| Compound | Space group | Functional | Enthalpy of formation [eV atom⁻¹] |
|---|---|---|---|
| MnCuNaGeO4 | P2/c, no. 13 | r2SCAN+U | -1.72 |